First-principles data

Al8ScLa7O24 (space group Pm-3m) by r2SCAN with spin–orbit coupling => spin-orbit-induced spin splitting in the valence band 0.00 meV, valence-band spin-splitting coefficient α 0.00 eV Å, spin-orbit-induced spin splitting in the conduction band 0.00 meV, CB spin-splitting coefficient α 0.00 eV Å
RhKRbCl6 (space group P312) by r2SCAN+rVV10 => average volume per atom 31.5 A^3/atom
Ba2Au5Bi3 (space group Ibam) by r2SCAN+rVV10 => avg. Bader vol. (Ba) 27.7 Å3, avg. Bader vol. (Au) 26.7 Å3, avg. Bader vol. (Bi) 27.8 Å3
NpTl2GeSe4 (space group P2/m) by r2SCAN+rVV10 => mh* at 6° from [101] 0.32 m₀, hole effective mass along the b axis 0.35 m₀, [10−1] hole mass 1.8 m₀
CuNi2P2O8 (space group P2_1/c) by r2SCAN+U => Curie point 46 K, MFA critical temperature Tc 81 K, θCW -65 K, width of the magnon spectrum 63 meV, spin wave stiffness D 59 meV Å², Aex 0.50 pJ/m
NH4K5Zn4Sn5S17 (space group I-4m2) by r2SCAN+rVV10 => Sn 5p orbital occupancy per atom 1.7, DOS-weighted average of E − E_VBM over occupied Sn 5p states -4.45 eV, N 2p orbital occupancy per atom 4.2, DOS-weighted average of E − E_VBM over occupied N 2p states -10.07 eV, H 1s orbital occupancy per atom 0.4, DOS-weighted average of E − E_VBM over occupied H 1s states -10.07 eV
Zn4MnHf (space group F-43m) by r2SCAN meta-GGA => avg. Bader vol. (Hf) 15.7 Å3, avg. Bader vol. (Mn) 15.1 Å3, avg. Bader vol. (Zn) 14.7 Å3
C6H11BrN2O (space group P-1) by r2SCAN+rVV10 => C45 0.5 GPa, C46 -0.7 GPa, C56 -0.4 GPa
C13H18O2 (space group P-1) by r2SCAN+rVV10 => B/G 1.98, P-wave velocity VP 4.04 km s⁻¹, speed of sound (transverse waves) 2.22 km s⁻¹, average sound speed v_avg 2.47 km s⁻¹, characteristic Debye temperature Θ 371 K, minimum lattice thermal conductivity 1.2 W/(m·K)
TiCs2TeS2 (space group Cmcm) by r2SCAN+rVV10 => n-type DOS effective mass 3.7 m₀, Nc at room temperature 1.8e+20 cm⁻³, ΔE to next CB 0.42 eV, mh* 0.89 m₀, DOS effective mass m*_DOS (holes) 1.3 m₀, valence-band effective DOS at room temperature 3.7e+19 cm⁻³
Ti4Co3 (space group R-3) by r2SCAN meta-GGA => site-projected magnetic moment of Co 1.38 μ_B
C14H13F3O5 (space group P-1) by r2SCAN+rVV10 => average volume per atom 9.1 A^3/atom
NaFePO4 (space group Pnma) by r2SCAN+U shifted to the HSE06 gap => refractive index at 589 nm for light polarized along a 1.71, b-axis refractive index at 589 nm 1.71, refractive index nc at 589 nm 1.72; vs observed: refractive index = 1.695 (maricite, at 589 nm)
ScGe2 (space group Cmcm) by r2SCAN meta-GGA => closest Ge–Ge contact distance 2.53 Å, dNN(Sc–Ge) 2.80 Å
SnCaBa2Se4 (space group P2/m) by r2SCAN+rVV10 => average volume per atom 31.2 A^3/atom
GaCa2Ge3 (space group Fmmm) by r2SCAN meta-GGA => ρλ figure of merit along the worst transport axis 40.4 ×10⁻¹⁶ Ω m²